Formula	Symmetry	Case	Theory	Remark	Result
rubidium sodium cadmium telluride RbNaCdTe2	I-4m2, No. 119	-	GGA-PBEsol	-	directionally averaged hole effective mass (harmonic mean) 0.304 m₀; G_VRH 8.37 GPa; isotropic Young's modulus in the Voigt–Reuss–Hill (VRH) scheme 21.83 GPa; stiffness matrix element C11 39.21 GPa; stiffness matrix element C12 9.59 GPa
ordered In0.5Ga0.5S	P3m1, No. 156	-	HSE06+D3(BJ)	-	ΔEf -0.7 eV/atom
I2PtTe	P21/m, No. 11	-	HSE06 hybrid DFT	-	calculated bandgap energy 1.1 eV
Hf2MoRu	P4/mmm	-	GGA-PBEsol	-	average volume per atom 17 Å^3/atom
Ag2AsS3	Imm2, No. 44	-	HSE06 hybrid DFT	doubtful: it relaxed to a cell whose proportions differ from the given one's by over 8%	ΔEf -0.1 eV/atom
ordered Na0.75Li0.25Cl0.5I0.5	C2, No. 5	-	HSE06 hybrid DFT	doubtful: it includes the strain energy of another functional's geometry	mixing enthalpy with respect to I-42d Li2ClI and I-42d Na2ClI 0.242 meV/atom
hafnium zirconium vanadium nitride Hf2ZrVN4	P-6m2, No. 187	-	TM	-	average volume per atom 11 Å^3/atom
cadmium manganese selenide Cd2MnSe3	P63mc, No. 186	at the lattice parameters of Cd2MnS3	GGA-PBEsol	-	near-Fermi-level density of states (DOS, window half-width ≈ 0.4 eV) 0.187 states/eV per atom; spin polarization near the Fermi level -54.38 %; largest on-site spin moment 4.090 Bohr magnetons